Calculated properties

NbS2 (P-6m2) was studied in rev-vdW-DF2, where its density of states within about 0.4 eV of the Fermi energy equals 0.710 states/eV per atom.